DFT results

At the PBEsol level, tin on the arsenic site in K3Li3PAs [R3m, No. 160] (1 of 4 replaced) shows a cell parameter a of 5.909 Å, a cell length c of 21.94 Å, a mean distance between the dopant and its 3 nearest neighbours of 2.713 Å and a change in cell volume per atom of 2.995 %.